Relaxed structures from a DFT study of these cases:
- an O vacancy with added 2 H near the interface of SiO2 on 4H-SiC(11-20)
- an O vacancy near the interface of SiO2 on 4H-SiC(11-20)

They can include metastable forms and reference structures, such as a clean host or a free molecule. Learned potentials proposed many of the starting structures, and made any amorphous part.

A periodic cell (C80H6O56Si106, charge +2), relaxed in r2SCAN:
248
Lattice="10.6618 0 0 0 10.0772 0 0.455 0.5969 26.1351" pbc="T T T"
C 8.109 2.124 0.512
Si 2.809 0.167 0.617
C 2.832 2.089 0.574
C 6.421 9.529 0.6
Si 8.122 0.221 0.703
Si 4.576 5.198 0.715
C 4.556 7.087 0.657
C 10.053 7.231 0.738
Si 6.348 7.633 0.654
Si 1.026 2.645 0.764
Si 6.334 2.732 0.76
C 0.938 4.54 0.774
C 6.34 4.603 0.809
Si 9.925 5.361 0.779
C 1.093 9.524 0.756
Si 1.18 7.679 0.884
Si 9.024 2.739 2.13
Si 0.128 0.181 2.221
Si 5.449 0.159 2.153
Si 3.702 2.678 2.179
C 3.686 4.561 2.235
C 7.27 7.117 2.218
Si 3.72 7.722 2.248
Si 9.046 7.78 2.23
C 3.676 9.626 2.193
C 9.015 9.667 2.222
C 5.465 2.046 2.251
C 0.123 2.064 2.257
C 9.028 4.63 2.264
Si 1.913 5.171 2.284
Si 7.25 5.232 2.302
C 1.984 7.041 2.371
Si 2.8 0.175 3.744
C 2.795 2.067 3.737
C 8.134 2.096 3.718
C 6.356 9.624 3.722
Si 8.127 0.203 3.752
Si 1.013 2.688 3.789
Si 6.352 2.69 3.776
C 1.015 4.569 3.817
C 6.348 4.58 3.811
Si 4.576 5.207 3.777
Si 9.909 5.221 3.802
C 4.609 7.107 3.778
C 9.912 7.123 3.785
Si 1.033 7.727 3.82
Si 6.377 7.74 3.76
C 1.026 9.617 3.766
Si 0.13 0.175 5.304
Si 5.461 0.174 5.279
C 0.126 2.065 5.326
C 5.462 2.066 5.314
Si 3.683 2.69 5.288
Si 9.015 2.7 5.287
C 3.683 4.58 5.319
C 9.015 4.587 5.333
Si 1.909 5.21 5.335
Si 7.239 5.215 5.331
C 7.248 7.111 5.315
Si 3.694 7.731 5.307
Si 9.019 7.741 5.313
C 3.685 9.619 5.297
C 9.01 9.632 5.302
C 1.917 7.105 5.352
Si 2.792 0.173 6.835
Si 8.122 0.179 6.836
C 2.791 2.067 6.84
C 8.122 2.072 6.841
Si 6.345 2.692 6.848
Si 4.572 5.211 6.85
Si 6.351 7.734 6.842
C 6.345 9.621 6.838
Si 1.013 2.692 6.859
C 1.016 4.58 6.877
C 6.346 4.581 6.87
Si 9.903 5.215 6.86
C 4.577 7.106 6.852
C 9.905 7.112 6.862
Si 1.02 7.733 6.866
C 1.015 9.621 6.857
C 5.452 2.067 8.397
C 10.782 2.07 8.413
Si 3.674 2.688 8.376
Si 9.006 2.694 8.382
C 3.679 4.578 8.397
C 9.011 4.582 8.403
Si 1.904 5.211 8.402
Si 7.236 5.213 8.393
C 1.908 7.107 8.41
C 7.239 7.108 8.395
Si 3.683 7.73 8.376
Si 9.014 7.734 8.387
C 3.676 9.618 8.392
C 9.005 9.623 8.39
Si 5.453 10.25 8.375
Si 10.782 10.254 8.387
C 2.777 2.061 9.923
C 8.113 2.068 9.937
Si 1.002 2.693 9.949
Si 6.337 2.689 9.928
C 6.346 4.579 9.945
Si 4.57 5.205 9.92
Si 9.901 5.211 9.926
C 4.577 7.101 9.92
C 9.906 7.106 9.937
Si 1.015 7.734 9.928
Si 6.353 7.732 9.918
C 1.002 9.624 9.945
C 6.336 9.619 9.935
Si 2.778 10.248 9.921
Si 8.114 10.251 9.919
C 1.012 4.58 9.954
Si 3.655 2.68 11.445
Si 3.679 7.723 11.423
C 5.43 2.064 11.481
C 10.768 2.084 11.529
Si 8.995 2.69 11.469
C 3.668 4.564 11.466
C 9.017 4.578 11.478
Si 1.9 5.211 11.478
Si 7.245 5.208 11.464
C 1.909 7.106 11.477
C 7.262 7.106 11.472
Si 9.033 7.739 11.462
C 3.663 9.61 11.489
C 8.995 9.623 11.472
Si 5.432 10.251 11.459
Si 10.771 10.264 11.475
C 4.642 7.033 12.928
C 8.071 2.045 13.018
C 2.74 2.054 12.971
Si 6.32 2.677 13.008
C 6.346 4.565 13.018
Si 4.569 5.156 12.975
Si 9.905 5.226 12.995
C 9.922 7.109 13.028
Si 6.371 7.743 12.968
Si 1.036 7.753 13.002
C 0.984 9.626 13.031
C 6.294 9.63 13.02
Si 8.079 10.226 12.998
Si 2.745 10.253 13.012
Si 1.002 2.724 13.077
C 1.053 4.623 13.075
Si 3.778 7.726 14.317
Si 3.573 2.623 14.495
Si 8.951 2.72 14.474
C 8.983 4.605 14.535
C 2.045 7.218 14.543
C 3.722 9.539 14.529
C 8.969 9.543 14.495
Si 10.676 10.225 14.521
C 10.703 2.042 14.601
C 5.372 2.07 14.571
C 3.735 4.54 14.612
Si 1.961 5.33 14.593
Si 7.188 5.259 14.563
C 7.213 7.14 14.566
Si 9.014 7.686 14.552
Si 5.457 10.252 14.594
H 8.496 9.945 15.399
H 2.918 2.137 15.728
O 5.687 2.815 15.819
Si 5.264 4.409 15.753
O 0.961 5.07 15.854
O 9.694 6.918 15.883
O 4.738 7.34 15.899
O 3.096 9.405 15.885
O 0.565 9.503 15.889
O 6.198 9.516 15.889
O 8.459 2.313 16.006
O 0.347 2.437 16.004
Si 10.001 5.301 15.954
Si 6.431 7.912 16.022
Si 1.736 8.407 15.971
H 4.227 7.813 16.595
Si 9.699 2.782 16.974
H 3.654 5.116 17.222
O 9.604 4.407 17.257
O 1.696 7.569 17.343
O 4.531 4.728 17.38
O 7.003 7.485 17.461
O 9.712 2.032 18.364
Si 1.786 7.805 18.951
Si 7.243 8.134 18.972
O 8.676 8.886 18.989
Si 4.666 4.251 19.065
O 3.388 8.059 19.116
O 5.919 9.055 19.136
O 3.989 2.832 19.193
O 6.232 4.261 19.307
O 0.695 8.924 19.353
O 3.792 10.449 19.565
O 3.824 5.364 19.815
O 1.486 6.472 19.818
Si 4.464 9.035 19.845
Si 9.384 2.099 19.945
Si 9.904 9.209 20.035
Si 3.333 1.74 20.208
O 1.744 1.963 20.216
O 7.828 2.415 20.201
O 7.25 7.066 20.16
O 9.777 0.658 20.506
O 10.237 3.225 20.718
Si 6.957 3.671 20.673
Si 2.539 5.696 20.785
Si 1.054 2.959 21.301
O 1.871 4.356 21.332
O 7.793 4.862 21.331
O 9.775 8.375 21.393
O 4.613 8.642 21.392
Si 7.231 6.345 21.621
O 3.765 1.802 21.749
O 5.796 3.276 21.693
O 3.086 6.595 22.001
O 5.702 6.363 22.158
Si 4.458 7.375 22.399
Si 5.028 2.226 22.657
O 1.06 2.304 22.779
O 8.162 6.998 22.751
Si 9.029 8.36 22.832
O 5.942 0.95 22.95
O 8.017 9.584 23.1
Si 7.223 0.669 23.913
O 8.1 2.037 23.91
O 4.432 7.91 23.906
O 4.545 2.927 24.007
O 10.057 3.771 24.02
O 10.172 8.293 23.968
Si 0.874 3.139 24.162
O 2.238 4.032 24.326
O 7.604 4.569 24.421
Si 8.662 3.313 24.741
Si 3.65 3.678 25.117
Si 3.972 8.362 25.386
Si 10.315 8.992 25.414
O 6.488 10.472 25.358
O 4.329 5.107 25.521
Si 7.776 5.798 25.503
O 7.457 7.423 25.458
O 0.975 9.97 25.531
O 3.883 10.001 25.476
O 9.151 10.12 25.512
O 0.768 2.461 25.629
H 6.017 2.885 25.732
O 9.386 5.647 25.674
O 2.482 7.754 25.697
H 1.921 5.536 26.041

A periodic cell (C80H6O56Si106, charge +2), relaxed in r2SCAN:
248
Lattice="10.6618 0 0 0 10.0772 0 0.455 0.5969 26.1351" pbc="T T T"
C 8.104 2.118 0.512
Si 2.805 0.166 0.618
C 2.823 2.088 0.573
C 4.551 7.084 0.649
C 6.414 9.522 0.61
Si 8.114 0.216 0.709
Si 4.571 5.195 0.714
C 10.05 7.226 0.741
Si 6.343 7.626 0.658
Si 1.016 2.637 0.752
Si 6.327 2.726 0.76
C 0.931 4.533 0.774
C 6.335 4.597 0.809
Si 9.921 5.354 0.781
C 1.091 9.52 0.763
Si 1.18 7.673 0.883
Si 9.016 2.731 2.13
Si 0.121 0.173 2.224
Si 5.441 0.151 2.158
C 0.114 2.057 2.249
Si 3.693 2.672 2.177
C 3.68 4.555 2.235
C 7.263 7.108 2.222
Si 3.713 7.715 2.245
Si 9.04 7.772 2.233
C 3.669 9.619 2.195
C 9.008 9.659 2.226
C 5.457 2.039 2.251
C 9.021 4.622 2.265
Si 1.906 5.162 2.285
Si 7.243 5.224 2.305
C 1.978 7.032 2.371
Si 2.791 0.166 3.744
C 2.785 2.058 3.736
C 8.125 2.086 3.718
C 6.347 9.614 3.726
Si 8.118 0.193 3.755
Si 1.003 2.678 3.786
Si 6.342 2.68 3.776
C 1.006 4.559 3.818
C 6.338 4.57 3.812
Si 4.567 5.197 3.778
Si 9.9 5.211 3.804
C 4.601 7.098 3.778
C 9.904 7.113 3.789
Si 1.025 7.717 3.821
Si 6.368 7.73 3.763
C 1.017 9.607 3.768
Si 0.119 0.163 5.307
Si 5.45 0.162 5.281
C 0.116 2.053 5.324
C 5.45 2.054 5.314
Si 3.671 2.678 5.287
Si 9.004 2.688 5.288
C 3.672 4.568 5.319
C 9.004 4.575 5.335
Si 1.898 5.197 5.337
Si 7.228 5.202 5.332
C 7.237 7.099 5.318
Si 3.683 7.719 5.307
Si 9.008 7.729 5.318
C 3.674 9.607 5.297
C 8.999 9.619 5.305
C 1.906 7.093 5.355
Si 2.78 0.159 6.835
Si 8.109 0.164 6.839
C 2.778 2.053 6.839
C 8.109 2.058 6.842
Si 6.332 2.678 6.848
Si 6.339 7.719 6.844
C 6.333 9.607 6.84
Si 1 2.677 6.859
C 1.003 4.566 6.879
C 6.333 4.567 6.869
Si 4.559 5.196 6.851
Si 9.89 5.2 6.863
C 4.564 7.092 6.854
C 9.893 7.097 6.868
Si 1.008 7.719 6.87
C 1.002 9.607 6.86
C 5.438 2.05 8.397
C 10.767 2.053 8.413
Si 3.659 2.672 8.376
Si 8.992 2.678 8.384
C 3.664 4.561 8.397
C 8.996 4.566 8.405
Si 1.889 5.194 8.406
Si 7.221 5.195 8.393
C 1.892 7.091 8.417
C 7.224 7.091 8.397
Si 3.668 7.714 8.378
Si 8.999 7.718 8.394
C 3.662 9.601 8.391
C 8.991 9.606 8.394
Si 5.439 10.234 8.376
Si 10.768 10.237 8.391
C 2.76 2.043 9.922
C 8.097 2.049 9.939
Si 6.32 2.672 9.929
C 6.33 4.561 9.941
Si 4.552 5.185 9.923
Si 9.884 5.191 9.931
C 4.56 7.082 9.924
Si 0.998 7.716 9.937
Si 6.336 7.714 9.918
C 0.985 9.606 9.95
C 6.32 9.6 9.936
Si 2.761 10.229 9.918
Si 8.099 10.232 9.922
Si 0.986 2.674 9.951
C 0.995 4.561 9.959
C 9.889 7.087 9.95
Si 3.635 2.66 11.446
Si 3.656 7.702 11.425
C 5.411 2.044 11.48
C 10.751 2.063 11.532
Si 8.977 2.671 11.472
C 3.647 4.544 11.466
C 8.999 4.559 11.482
Si 1.88 5.188 11.488
Si 7.222 5.185 11.463
C 1.886 7.085 11.489
C 7.244 7.086 11.474
Si 9.014 7.717 11.475
C 3.644 9.588 11.481
C 8.979 9.601 11.479
Si 5.411 10.233 11.456
Si 10.756 10.243 11.482
C 4.612 7.011 12.934
C 2.724 2.029 12.973
C 8.049 2.023 13.017
Si 6.296 2.661 13.01
C 6.319 4.545 12.998
Si 4.541 5.126 12.985
Si 9.884 5.193 13.006
Si 1.025 7.731 13.021
Si 6.335 7.722 12.954
C 0.97 9.602 13.042
C 6.269 9.609 13.02
Si 2.736 10.229 13.005
Si 8.054 10.208 12.995
Si 0.987 2.7 13.08
C 1.034 4.6 13.088
C 9.909 7.08 13.062
Si 3.746 7.698 14.328
Si 3.554 2.613 14.499
Si 8.928 2.691 14.475
C 8.943 4.577 14.532
C 7.179 7.115 14.546
Si 8.963 7.67 14.545
C 3.708 9.511 14.536
C 8.939 9.523 14.499
Si 10.656 10.197 14.531
C 10.683 2.017 14.601
C 5.355 2.055 14.579
C 3.715 4.518 14.616
Si 7.121 5.206 14.567
Si 1.942 5.306 14.621
C 2.027 7.199 14.573
Si 5.427 10.244 14.588
H 8.469 9.938 15.398
H 2.896 2.115 15.724
O 5.647 2.771 15.838
Si 5.229 4.376 15.827
O 0.88 5.105 15.848
O 3.029 9.477 15.845
O 0.504 9.446 15.901
O 6.17 9.493 15.897
O 8.441 2.266 16.006
O 0.326 2.434 15.998
Si 9.929 5.253 15.96
O 9.482 6.876 15.999
O 4.752 7.293 15.952
Si 6.359 7.901 15.951
Si 1.742 8.417 15.993
H 4.445 6.632 16.618
Si 9.677 2.739 16.976
H 8.182 7.176 17.048
O 9.541 4.366 17.268
O 4.769 4.886 17.325
O 7.271 7.489 17.382
O 1.663 7.587 17.364
O 9.722 1.984 18.364
Si 4.713 4.404 18.905
O 5.839 8.845 18.936
Si 1.721 7.838 18.965
O 8.632 9.011 19.032
O 3.999 2.988 19.106
Si 7.275 8.168 19.052
O 3.26 8.238 19.2
O 0.615 8.951 19.334
O 6.244 4.335 19.381
O 4.087 0.52 19.537
O 3.882 5.509 19.72
O 1.468 6.501 19.833
Si 4.47 9.082 19.815
Si 9.428 2.151 19.948
Si 3.45 1.856 20.125
Si 9.891 9.286 20.084
O 1.837 1.947 20.166
O 7.877 2.478 20.196
O 7.331 7.089 20.196
O 9.799 0.724 20.574
O 10.343 3.274 20.643
Si 6.984 3.714 20.694
Si 2.607 5.737 20.715
Si 1.157 2.976 21.237
O 2.001 4.357 21.254
O 7.865 4.886 21.346
O 4.729 8.664 21.343
O 9.741 8.409 21.405
O 3.822 1.925 21.686
Si 7.277 6.341 21.666
O 5.916 3.305 21.797
O 3.13 6.645 21.946
O 5.742 6.386 22.165
Si 4.497 7.41 22.369
O 1.101 2.349 22.73
Si 5.055 2.258 22.664
O 8.197 6.996 22.797
Si 9.029 8.378 22.862
O 5.911 0.939 22.963
O 7.992 9.579 23.117
Si 7.194 0.668 23.923
O 8.079 2.029 23.917
O 4.433 7.945 23.878
O 4.533 2.918 24.02
O 10.047 3.75 23.998
O 10.191 8.317 23.971
Si 0.879 3.148 24.131
O 2.233 4.052 24.322
O 7.602 4.565 24.422
Si 8.657 3.305 24.737
Si 3.639 3.682 25.116
Si 3.97 8.366 25.372
Si 10.315 8.996 25.427
O 6.473 10.465 25.371
O 4.324 5.108 25.52
Si 7.775 5.791 25.506
O 7.458 7.417 25.464
O 0.973 9.973 25.54
O 3.875 10.002 25.475
O 9.145 10.116 25.52
O 0.773 2.463 25.601
H 6.011 2.882 25.732
O 9.387 5.637 25.672
O 2.481 7.754 25.69
H 1.913 5.533 26.041

A periodic cell (C80H6O56Si106, charge +2), relaxed in r2SCAN:
248
Lattice="10.6618 0 0 0 10.0772 0 0.455 0.5969 26.1351" pbc="T T T"
C 8.106 2.118 0.515
Si 2.806 0.165 0.62
C 2.82 2.086 0.584
C 4.553 7.083 0.65
C 6.418 9.522 0.611
Si 8.118 0.216 0.71
Si 4.572 5.193 0.713
C 10.052 7.226 0.742
Si 6.345 7.627 0.658
Si 1.015 2.638 0.76
Si 6.33 2.727 0.762
C 0.933 4.534 0.776
C 6.338 4.598 0.811
Si 9.923 5.356 0.781
C 1.092 9.52 0.763
Si 1.181 7.673 0.885
Si 9.019 2.733 2.132
Si 0.125 0.174 2.225
Si 5.445 0.153 2.158
Si 3.695 2.673 2.182
C 3.683 4.556 2.236
C 7.267 7.11 2.221
Si 3.717 7.716 2.245
Si 9.044 7.773 2.233
C 3.674 9.62 2.196
C 9.012 9.661 2.227
C 5.46 2.04 2.253
C 0.116 2.058 2.256
C 9.025 4.624 2.266
Si 1.91 5.164 2.285
Si 7.247 5.226 2.304
C 1.982 7.034 2.372
Si 2.797 0.168 3.746
C 2.79 2.06 3.741
C 8.13 2.089 3.72
C 6.353 9.617 3.726
Si 8.123 0.196 3.755
Si 1.009 2.681 3.789
Si 6.347 2.683 3.777
C 1.012 4.562 3.819
C 6.344 4.572 3.812
Si 4.573 5.2 3.778
Si 9.906 5.214 3.803
C 4.607 7.1 3.777
C 9.91 7.115 3.788
Si 1.031 7.72 3.821
Si 6.374 7.733 3.762
C 1.023 9.61 3.769
Si 0.127 0.167 5.308
Si 5.458 0.166 5.281
C 0.123 2.057 5.328
C 5.457 2.058 5.315
Si 3.679 2.682 5.29
Si 9.011 2.692 5.288
C 3.68 4.572 5.319
C 9.012 4.579 5.335
Si 1.906 5.201 5.337
Si 7.236 5.207 5.331
C 7.245 7.103 5.315
Si 3.691 7.723 5.306
Si 9.016 7.733 5.316
C 3.682 9.611 5.298
C 9.007 9.623 5.305
C 1.914 7.097 5.354
Si 2.79 0.164 6.836
Si 8.119 0.169 6.838
C 2.788 2.058 6.843
C 8.119 2.063 6.843
Si 6.341 2.683 6.847
Si 4.569 5.202 6.85
Si 6.348 7.724 6.841
C 6.343 9.612 6.839
Si 1.01 2.683 6.861
C 1.013 4.571 6.88
C 6.343 4.572 6.868
Si 9.901 5.206 6.861
C 4.574 7.097 6.852
C 9.903 7.103 6.865
Si 1.018 7.724 6.869
C 1.012 9.612 6.86
C 5.449 2.056 8.396
C 10.779 2.06 8.418
Si 3.67 2.679 8.378
Si 9.004 2.685 8.381
C 3.676 4.567 8.398
C 9.008 4.573 8.403
Si 1.901 5.202 8.405
Si 7.233 5.203 8.389
C 1.905 7.098 8.415
C 7.237 7.097 8.392
Si 3.681 7.72 8.377
Si 9.012 7.724 8.39
C 3.673 9.608 8.391
C 9.003 9.612 8.392
Si 5.45 10.239 8.374
Si 10.78 10.243 8.392
C 2.772 2.05 9.928
C 8.111 2.057 9.937
Si 6.333 2.68 9.923
C 6.343 4.568 9.938
Si 4.565 5.196 9.921
Si 9.901 5.201 9.926
C 4.574 7.091 9.919
C 9.906 7.096 9.944
Si 1.015 7.723 9.937
Si 6.35 7.72 9.912
C 0.999 9.614 9.95
C 6.334 9.608 9.932
Si 2.775 10.235 9.92
Si 8.113 10.238 9.919
Si 1.001 2.683 9.954
C 1.01 4.569 9.96
Si 3.646 2.67 11.45
Si 3.677 7.708 11.433
C 5.421 2.05 11.474
C 10.771 2.072 11.543
Si 8.998 2.681 11.461
C 3.662 4.551 11.467
C 9.018 4.569 11.478
Si 1.897 5.201 11.488
Si 7.243 5.198 11.453
C 1.905 7.095 11.485
C 7.265 7.094 11.462
Si 9.035 7.726 11.47
C 3.658 9.598 11.48
C 8.996 9.611 11.475
Si 5.424 10.237 11.451
Si 10.775 10.249 11.484
C 4.624 7.027 12.922
Si 6.351 7.723 12.943
C 2.749 2.037 12.994
C 8.059 2.032 13.003
Si 6.314 2.676 12.981
C 6.336 4.553 12.993
Si 4.562 5.152 12.973
Si 9.911 5.215 12.995
Si 1.06 7.738 13.029
C 0.987 9.615 13.041
C 6.289 9.615 13.01
Si 2.757 10.225 13.015
Si 8.071 10.21 12.99
Si 1.005 2.713 13.096
C 1.057 4.61 13.095
C 9.936 7.096 13.053
Si 8.943 2.721 14.435
Si 3.836 7.669 14.413
Si 3.574 2.63 14.515
C 8.962 4.594 14.52
Si 7.151 5.25 14.535
C 7.215 7.131 14.528
Si 8.984 7.683 14.537
C 3.719 9.514 14.522
C 8.957 9.536 14.495
Si 10.675 10.195 14.534
C 5.386 2.046 14.557
C 10.666 2.02 14.621
C 3.742 4.523 14.621
Si 1.959 5.334 14.633
C 2.062 7.206 14.566
Si 5.439 10.214 14.58
H 8.476 9.927 15.399
H 2.933 2.137 15.753
O 5.775 2.791 15.821
Si 5.201 4.573 15.843
O 4.771 7.234 15.793
O 3.057 9.477 15.846
O 0.893 5.082 15.852
Si 6.275 7.865 15.913
O 0.537 9.448 15.894
O 6.189 9.489 15.888
O 8.345 2.343 15.982
O 10.911 2.423 16.038
H 6.748 2.629 16.047
Si 9.948 5.278 15.95
O 9.516 6.891 15.977
Si 1.776 8.408 15.991
Si 9.609 2.781 16.993
H 8.112 7.168 17.049
O 9.509 4.404 17.258
O 4.768 4.746 17.374
O 7.207 7.461 17.373
O 1.65 7.575 17.354
O 9.554 2.016 18.367
Si 4.716 4.341 18.952
Si 1.734 7.786 18.954
Si 7.256 8.127 19.04
O 5.849 8.864 18.967
O 8.639 8.934 19.014
O 3.997 2.93 19.164
O 3.275 8.166 19.203
O 0.63 8.898 19.346
O 6.258 4.259 19.403
O 4.022 0.465 19.544
O 3.902 5.447 19.777
O 1.476 6.442 19.811
Si 4.459 9.042 19.82
Si 9.376 2.116 19.98
Si 9.893 9.229 20.066
Si 3.418 1.8 20.161
O 1.808 1.916 20.187
O 7.301 7.046 20.19
O 7.839 2.407 20.328
O 9.802 0.678 20.525
O 10.314 3.237 20.645
Si 2.602 5.698 20.728
Si 6.955 3.678 20.756
Si 1.128 2.95 21.249
O 1.972 4.329 21.273
O 7.839 4.858 21.386
O 9.736 8.381 21.405
O 4.712 8.639 21.353
O 3.794 1.848 21.723
Si 7.254 6.324 21.673
O 5.842 3.311 21.829
O 3.106 6.621 21.958
O 5.723 6.365 22.18
Si 4.476 7.387 22.376
Si 5.024 2.222 22.687
O 1.075 2.329 22.745
O 8.175 6.994 22.796
Si 9.024 8.365 22.861
O 5.92 0.926 22.965
O 8.004 9.58 23.116
Si 7.203 0.664 23.924
O 8.082 2.029 23.919
O 4.421 7.933 23.883
O 10.046 3.755 24.007
O 10.185 8.305 23.974
O 4.51 2.869 24.051
Si 0.874 3.142 24.14
O 2.23 4.043 24.325
O 7.601 4.564 24.427
Si 8.657 3.305 24.741
Si 3.632 3.673 25.128
Si 3.968 8.363 25.374
Si 10.316 8.993 25.425
O 6.478 10.464 25.372
O 4.327 5.098 25.521
Si 7.776 5.793 25.507
O 7.46 7.419 25.465
O 0.974 9.971 25.539
O 3.876 10 25.477
O 9.148 10.116 25.52
O 0.769 2.462 25.612
H 6.015 2.882 25.734
O 9.388 5.64 25.674
O 2.48 7.751 25.695
H 1.915 5.532 26.042

A periodic cell (C80H6O56Si106, charge +2), relaxed in r2SCAN:
248
Lattice="10.6618 0 0 0 10.0772 0 0.455 0.5969 26.1351" pbc="T T T"
C 8.102 2.116 0.514
Si 2.801 0.16 0.618
C 2.816 2.082 0.587
C 6.414 9.521 0.605
Si 8.115 0.214 0.705
Si 4.57 5.189 0.712
C 4.55 7.079 0.653
C 10.046 7.224 0.738
Si 6.342 7.625 0.655
Si 1.013 2.637 0.766
Si 6.326 2.726 0.761
C 0.93 4.532 0.778
C 6.335 4.597 0.81
Si 9.919 5.354 0.78
C 1.085 9.517 0.758
Si 1.174 7.671 0.885
Si 9.017 2.732 2.131
Si 0.122 0.173 2.222
Si 5.443 0.152 2.154
Si 3.694 2.671 2.182
C 3.682 4.554 2.236
C 7.265 7.11 2.219
Si 3.715 7.714 2.245
Si 9.041 7.773 2.23
C 3.671 9.618 2.194
C 9.009 9.66 2.224
C 5.458 2.04 2.253
C 0.114 2.057 2.26
C 9.023 4.623 2.266
Si 1.908 5.164 2.285
Si 7.245 5.225 2.303
C 1.979 7.034 2.371
Si 2.796 0.168 3.744
C 2.79 2.06 3.742
C 8.13 2.089 3.72
C 6.352 9.617 3.723
Si 8.123 0.196 3.753
Si 1.008 2.681 3.791
Si 6.347 2.683 3.776
C 1.012 4.562 3.82
C 6.344 4.573 3.812
Si 4.573 5.2 3.776
Si 9.906 5.214 3.802
C 4.606 7.1 3.776
C 9.909 7.116 3.785
Si 1.03 7.72 3.82
Si 6.373 7.733 3.76
C 1.023 9.61 3.767
Si 0.128 0.168 5.306
Si 5.459 0.167 5.279
C 0.124 2.059 5.33
C 5.459 2.059 5.316
Si 3.681 2.683 5.29
Si 9.013 2.693 5.287
C 3.682 4.573 5.319
C 9.013 4.58 5.335
Si 1.908 5.203 5.336
Si 7.237 5.209 5.33
C 7.247 7.105 5.314
Si 3.693 7.724 5.305
Si 9.017 7.734 5.313
C 3.684 9.613 5.296
C 9.009 9.625 5.303
C 1.916 7.098 5.353
Si 2.793 0.166 6.834
Si 8.122 0.172 6.836
C 2.791 2.061 6.844
C 8.122 2.066 6.844
Si 6.345 2.686 6.847
Si 4.572 5.205 6.848
C 4.578 7.099 6.849
Si 6.352 7.727 6.84
C 6.346 9.614 6.837
Si 1.014 2.685 6.861
C 1.016 4.573 6.88
C 6.347 4.574 6.87
Si 9.904 5.209 6.86
C 9.907 7.105 6.862
Si 1.022 7.726 6.867
C 1.015 9.615 6.858
C 5.455 2.06 8.399
C 10.784 2.063 8.419
Si 3.676 2.683 8.377
Si 9.01 2.688 8.381
C 3.682 4.571 8.397
C 9.014 4.576 8.405
Si 1.908 5.206 8.403
Si 7.239 5.207 8.39
C 1.911 7.101 8.412
C 7.242 7.101 8.391
Si 3.687 7.723 8.374
Si 9.016 7.728 8.386
C 3.679 9.611 8.388
C 9.009 9.616 8.39
Si 5.455 10.242 8.373
Si 10.786 10.246 8.389
C 2.781 2.054 9.928
C 8.118 2.062 9.939
Si 6.34 2.685 9.925
C 6.352 4.573 9.942
Si 4.574 5.202 9.918
Si 9.909 5.208 9.925
C 4.581 7.096 9.915
C 9.913 7.101 9.937
Si 1.023 7.727 9.933
Si 6.357 7.725 9.914
C 1.007 9.618 9.946
C 6.341 9.613 9.931
Si 2.784 10.239 9.918
Si 8.119 10.242 9.916
Si 1.01 2.687 9.952
C 1.018 4.574 9.961
Si 3.659 2.674 11.448
Si 3.691 7.713 11.431
C 5.433 2.057 11.48
C 10.779 2.077 11.543
Si 9.006 2.686 11.46
C 3.674 4.555 11.467
C 9.025 4.572 11.483
Si 1.911 5.209 11.483
Si 7.25 5.208 11.458
C 1.916 7.1 11.481
C 7.272 7.102 11.465
Si 9.041 7.732 11.461
C 3.669 9.603 11.476
C 9.004 9.619 11.471
Si 5.436 10.24 11.454
Si 10.782 10.252 11.479
C 4.638 7.034 12.915
C 2.759 2.041 12.991
C 8.071 2.042 13.01
Si 6.322 2.686 12.99
C 6.356 4.562 13.007
Si 4.581 5.163 12.969
Si 9.924 5.23 12.984
C 9.938 7.107 13.034
Si 1.067 7.74 13.023
Si 6.371 7.728 12.964
C 0.998 9.617 13.033
C 6.302 9.622 13.009
Si 2.77 10.226 13.012
Si 8.08 10.215 12.988
Si 1.024 2.72 13.084
C 1.067 4.617 13.095
Si 8.963 2.728 14.428
Si 3.857 7.67 14.414
Si 3.587 2.633 14.51
Si 8.992 7.699 14.533
C 3.728 9.516 14.512
C 8.971 9.55 14.488
Si 10.691 10.19 14.522
C 5.393 2.047 14.56
C 10.684 2.019 14.608
C 3.755 4.528 14.611
C 8.978 4.593 14.551
Si 1.997 5.337 14.621
Si 7.151 5.28 14.558
C 7.23 7.146 14.556
C 2.071 7.207 14.562
Si 5.453 10.204 14.589
H 8.48 9.918 15.396
H 2.939 2.148 15.747
O 5.751 2.805 15.829
O 4.778 7.216 15.764
O 3.071 9.481 15.838
Si 5.188 4.62 15.852
O 0.947 5.028 15.864
Si 10.029 5.355 15.851
O 9.693 6.933 15.882
O 0.561 9.472 15.891
O 6.188 9.487 15.883
O 0.293 2.402 16.046
O 8.379 2.362 16.005
Si 6.301 7.847 16.017
Si 1.79 8.416 15.986
H 6.692 2.632 16.093
Si 9.654 2.662 16.979
O 9.588 4.428 17.286
O 4.723 4.746 17.378
O 6.98 7.458 17.441
O 1.672 7.588 17.352
H 9.902 4.712 18.164
O 9.578 2.093 18.42
Si 4.697 4.31 18.947
Si 7.216 8.112 18.943
Si 1.778 7.785 18.954
O 8.65 8.887 18.976
O 3.979 2.892 19.131
O 5.909 9.038 19.139
O 3.339 8.09 19.207
O 6.245 4.199 19.376
O 0.66 8.881 19.365
O 3.847 10.497 19.525
O 3.895 5.384 19.82
O 1.482 6.411 19.767
Si 4.455 9.062 19.85
Si 9.351 2.086 20.048
Si 9.877 9.178 20.032
Si 3.368 1.793 20.145
O 7.277 7.044 20.137
O 1.762 1.971 20.183
O 7.815 2.388 20.358
O 9.797 0.638 20.504
O 10.269 3.236 20.692
Si 2.589 5.694 20.739
Si 6.925 3.673 20.76
Si 1.101 2.966 21.283
O 1.91 4.359 21.312
O 7.804 4.871 21.354
O 9.735 8.359 21.395
O 4.621 8.695 21.408
Si 7.22 6.354 21.613
O 3.779 1.845 21.698
O 5.815 3.32 21.836
O 3.074 6.63 21.96
O 5.689 6.39 22.131
Si 4.445 7.402 22.377
Si 5 2.215 22.679
O 1.067 2.317 22.763
O 8.133 7.001 22.765
Si 9.006 8.356 22.842
O 5.909 0.928 22.958
O 8.004 9.588 23.103
Si 7.195 0.662 23.914
O 8.073 2.03 23.914
O 4.416 7.902 23.9
O 4.481 2.851 24.046
O 10.04 3.751 24.01
O 10.159 8.29 23.968
Si 0.865 3.138 24.155
O 2.219 4.042 24.335
O 7.595 4.562 24.425
Si 8.647 3.303 24.741
Si 3.625 3.667 25.131
Si 3.963 8.354 25.38
Si 10.307 8.986 25.415
O 6.475 10.462 25.365
O 4.326 5.089 25.521
Si 7.772 5.791 25.503
O 7.456 7.417 25.462
O 0.969 9.962 25.532
O 3.872 9.993 25.478
O 9.146 10.114 25.516
O 0.76 2.457 25.624
H 6.01 2.88 25.733
O 9.383 5.636 25.673
O 2.474 7.744 25.699
H 1.913 5.529 26.044
